Computed values

| Compound | Space group | Case | Functional | Result |
|---|---|---|---|---|
| wurtzite CdSe | #186 | +3% uniaxial strain along [11-20] | MACE-MPA-0+D3(BJ) (machine-learned potential) | energy difference ΔE with respect to the unstrained lattice 2.470 meV/atom; longitudinal stress in uniaxial tension (+) or compression (−) 0.907 GPa |
| Sn$_2$CSi$_5$ | #35 | -2.25% uniaxial strain along [010] | r2SCAN | energy difference ΔE with respect to the unstrained lattice 4.911 meV/atom; longitudinal stress in uniaxial tension (+) or compression (−) -3.440 GPa |
| SnCl$_4$ | #13 | +0.8% biaxial strain in the (001) plane | SevenNet-l3i5+D3(BJ) (machine-learned potential) | energy difference ΔE with respect to the unstrained lattice 0.236 meV/atom; mean in-plane stress (negative in compression) 0.168 GPa |
| Cs$_2$CdSe$_2$O$_6$ | #166 | +0.75% biaxial strain in the (10-10) plane | LDA | energy difference ΔE with respect to the unstrained lattice 0.375 meV/atom; mean in-plane stress (negative in compression) 0.624 GPa |
| Ca$_3$Hg$_2$ | #127 | -0.75% biaxial strain in the (110) plane | PBE | energy difference ΔE with respect to the unstrained lattice 0.508 meV/atom; mean in-plane stress (negative in compression) -0.372 GPa |
| Cd$_4$SeTe$_3$ | #8 | +2.4% biaxial strain in the (100) plane | PET-OMat-S (machine-learned potential) | energy difference ΔE with respect to the unstrained lattice 8.116 meV/atom; mean in-plane stress (negative in compression) 1.521 GPa |
| Ba$_3$Ti$_2$SnO$_9$ | #38 | +1.6% uniaxial strain along [001] | SevenNet-l3i5 (machine-learned potential) | energy difference ΔE with respect to the unstrained lattice 1.855 meV/atom; longitudinal stress in uniaxial tension (+) or compression (−) 2.602 GPa |
| In$_3$Cu$_5$O$_4$ | #8 | -2% biaxial strain in the (010) plane | PBEsol | energy difference ΔE with respect to the unstrained lattice 3.202 meV/atom; mean in-plane stress (negative in compression) -1.519 GPa |
| MoSSe | #164 | -4.5% biaxial strain in the (0001) plane | PBE+D3(BJ) | energy difference ΔE with respect to the unstrained lattice 65.06 meV/atom; mean in-plane stress (negative in compression) -13.34 GPa |
| Al$_4$P$_2$AsSb | #25 | +2% uniaxial strain along [010], other dimensions held | GFN1-xTB (tight binding) | energy difference ΔE with respect to the unstrained lattice 3.325 meV/atom; longitudinal stress in uniaxial tension (+) or compression (−) 2.357 GPa |
| Mg$_2$ZnO$_3$ | #156 | -2.4% biaxial strain in the (0001) plane | PET-OMat-S (machine-learned potential) | energy difference ΔE with respect to the unstrained lattice 9.090 meV/atom; mean in-plane stress (negative in compression) -5.158 GPa |
| CdMgTe2 | P3m1 | +1.6% biaxial strain in the (0001) plane, other dimensions held | PET-MAD-S 1.6 (machine-learned potential) | energy difference ΔE with respect to the unstrained lattice 4.674 meV/atom; mean in-plane stress (negative in compression) 1.312 GPa |
| Nd2NiO4 | I4/mmm | +1% biaxial strain in the (110) plane | rigid-ion Morse (force field) | energy difference ΔE with respect to the unstrained lattice 2.273 meV/atom; mean in-plane stress (negative in compression) 2.543 GPa |
| zinc-blende AlAs | F-43m | +1.5% uniaxial strain along [001] | PBE | energy difference ΔE with respect to the unstrained lattice 1.209 meV/atom; longitudinal stress in uniaxial tension (+) or compression (−) 1.124 GPa |
| wurtzite AlSb | - | +1% biaxial strain in the (11-20) plane, other dimensions held | PET-OMat-S (machine-learned potential) | energy difference ΔE with respect to the unstrained lattice 2.076 meV/atom; mean in-plane stress (negative in compression) 1.067 GPa |
| GeSiO$_4$ | #14 | +2.25% uniaxial strain along [001], other dimensions held | PET-MAD-S 1.6+D3(BJ) (machine-learned potential) | energy difference ΔE with respect to the unstrained lattice 6.145 meV/atom; longitudinal stress in uniaxial tension (+) or compression (−) 10.14 GPa |
| BN | #216 | +3% uniaxial strain along [111], other dimensions held | CHGNet 0.3.0 (machine-learned potential) | energy difference ΔE with respect to the unstrained lattice 10.84 meV/atom; longitudinal stress in uniaxial tension (+) or compression (−) 19.69 GPa |
| t-ZrO$_2$ | - | +1.5% biaxial strain in the (110) plane | PBEsol | energy difference ΔE with respect to the unstrained lattice 5.845 meV/atom; mean in-plane stress (negative in compression) 5.620 GPa |
| TiSnS$_4$ | #74 | +1% uniaxial strain along [010], other dimensions held | SevenNet-l3i5 (machine-learned potential) | energy difference ΔE with respect to the unstrained lattice 0.459 meV/atom; longitudinal stress in uniaxial tension (+) or compression (−) 0.638 GPa |
| TiSn2S2Se4 | P3m1 | +2% uniaxial strain along [11-20] | PBE+D3(BJ) | energy difference ΔE with respect to the unstrained lattice 2.647 meV/atom; longitudinal stress in uniaxial tension (+) or compression (−) 1.809 GPa |
| MoSe$_2$ | - | nanosheet, +1% biaxial strain in its plane | MACE-MPA-0 (machine-learned potential) | energy difference ΔE with respect to the unstrained lattice 2.208 meV/atom; mean in-plane 2D stress (positive = tensile) 1.084 N/m |
| Ti$_2$NbVO$_8$ | #47 | +2% biaxial strain in the (100) plane, other dimensions held | SevenNet-0 (machine-learned potential) | energy difference ΔE with respect to the unstrained lattice 10.56 meV/atom; mean in-plane stress (negative in compression) 7.205 GPa |
| LiMoN$_2$ | #160 | +2% biaxial strain in the (10-10) plane | SevenNet-l3i5 (machine-learned potential) | energy difference ΔE with respect to the unstrained lattice -0.139 meV/atom; mean in-plane stress (negative in compression) 1.528 GPa |
| Ga$_5$As$_2$Sb$_3$ | #160 | -1.5% uniaxial strain along [0001] | PET-OMAD-S (machine-learned potential) | energy difference ΔE with respect to the unstrained lattice 1.701 meV/atom; longitudinal stress in uniaxial tension (+) or compression (−) -1.406 GPa |